Calculations on a neutral Cu self-interstitial (Cu_i) in CaLaCuTe3 (space group Cmcm) (36 atoms per supercell) with PBEsol yield a calculated largest energy gap near the Fermi level of 0.643 eV and a calculated ε(lowest unoccupied) − ε(highest occupied) of 0.000 eV.
With HSE06, we obtain for a neutral missing P atom (VP) in TaPO5 (space group P4/nmm) (28 atoms per supercell) a calculated largest energy gap near the Fermi level of 1.516 eV, a calculated ε(lowest unoccupied) − ε(highest occupied) of 1.465 eV and a total magnetization of the cell of 5 μ_B.
With PBEsol, we obtain for MgCd2Zn3Te6 (space group Pm) a calculated largest energy gap near the Fermi level of 0.953 eV and a calculated ε(lowest unoccupied) − ε(highest occupied) of 0.953 eV.
With HSE06, we obtain for substitutional Al on the Ge site (AlGe) in La2GeMoO8 (space group I-4) (1 of 5 replaced) a calculated largest energy gap near the Fermi level of 2.793 eV, a calculated ε(lowest unoccupied) − ε(highest occupied) of 0.639 eV, a total magnetization of the cell of 1 μ_B and a max. atomic spin moment m_s of 0.220 μ_B.